DFT results

1. CoMg2Sc3 (space group Cmmm): r2SCAN meta-GGA ρλ along the worst axis 21.7 ×10⁻¹⁶ Ω m²